Cmcm TiSi2(010) on Fm-3m CaS(100) by r2SCAN+rVV10 (remark: this method failed a lab check: work of separation) -> interface separation energy 0.875 J/m2
BaF$_2$(111) with a LaGa$_2$(0001) overlayer by r2SCAN+rVV10 (remark: this method failed a lab check: work of separation) -> interface separation energy 0.743 J/m2
ZnTe(100) with a KF(100) overlayer by r2SCAN+rVV10 -> interface separation energy 0.364 J/m2, smallest cross-interface atomic separation 2.02 Å, interface dipole barrier -2.68 eV
tetragonal GeO$_2$(101) with a MgF$_2$(101) overlayer, fit 2 by r2SCAN+rVV10 -> interface separation energy 2.40 J/m2, smallest cross-interface atomic separation 1.98 Å, interface dipole barrier -0.890 eV
NaCl(100) with a PrCd(100) overlayer, fit 2 by r2SCAN+rVV10 (remark: this method failed a lab check: work of separation) -> interface separation energy 0.341 J/m2
Hf(0001) with an Al(111) overlayer by r2SCAN+rVV10 -> interface separation energy 3.34 J/m2, smallest cross-interface atomic separation 2.72 Å, contact potential difference V$_{CPD}$ -0.522 eV
cubic C(110) with a Cr$_3$C$_2$(001) overlayer, fit 2 by r2SCAN+rVV10 (remark: this method failed a lab check: work of separation) -> interface separation energy 5.25 J/m2
CaAgAs(10$\bar{1}$0) with a NaBr(100) overlayer by r2SCAN+rVV10 -> interface separation energy 0.559 J/m2, smallest cross-interface atomic separation 2.93 Å, interface dipole barrier -1.08 eV
SiB$_3$(100) with a cubic CdSe(110) overlayer, fit 2 by r2SCAN+rVV10 -> interface separation energy 1.91 J/m2, smallest cross-interface atomic separation 2.10 Å, interface dipole barrier -0.160 eV
Hf(0001)/LiF(110) stack by r2SCAN+rVV10 (remark: this method failed a lab check: a work of adhesion's change between two substrates) -> work of interfacial separation per unit area 0.870 J/m2, effective work of adhesion min(W$_{sep}$, 2γ_metal) 0.872 J/m2, equilibrium wetting angle θ$_{eq}$ 127 °
R-3m RbNdSe2(10-14) on R-3c Al2O3(11-23) by r2SCAN+rVV10 -> interface separation energy 1.39 J/m2, smallest cross-interface atomic separation 2.36 Å, interface dipole barrier -0.382 eV
Zn$_3$Mo$_2$O$_9$(001) with a CsICl$_2$(11$\bar{2}$0) overlayer by r2SCAN+rVV10 -> interface separation energy 0.341 J/m2, smallest cross-interface atomic separation 2.28 Å, interface dipole barrier -0.818 eV
In(001) with a CrO$_2$(100) overlayer, fit 4 by r2SCAN+rVV10 -> interface separation energy 1.74 J/m2, smallest cross-interface atomic separation 2.11 Å, contact potential difference V$_{CPD}$ 2.52 eV
Fm-3m Cu(111) on I41md NbP(103) by r2SCAN+rVV10 -> interface separation energy 2.93 J/m2, smallest cross-interface atomic separation 2.22 Å, contact potential difference V$_{CPD}$ -0.0743 eV
BaZnF$_4$(010) with a BaWO$_4$(001) overlayer by r2SCAN+rVV10 -> interface separation energy 0.513 J/m2, smallest cross-interface atomic separation 2.60 Å, interface dipole barrier 0.269 eV
AlGaN$_2$(010) [wurtzite (10-10)] with a Ti(10$\bar{1}$1) overlayer by r2SCAN+rVV10 (remark: this method failed a lab check: work of separation) -> interface separation energy 3.69 J/m2